Compound, System, Functional, "Cl–Ru distance (bond to the surface, before recoil) [Å]", Bader charge on the kicked Cl atom before the kick [e], Mean partial charge from Bader analysis on the ruthenium attached to it before momentum transfer [e]
Cl/Ru(0001) at a coverage of 15.9 atoms/nm², "recoil ejection of Cl from the surface, T = 0 K, cell area A = 0.76 nm², outward recoil ⊥ surface, outermost Cl bound to 1 surface Ru", DFT (r2SCAN), 2.24, -0.32, 1.23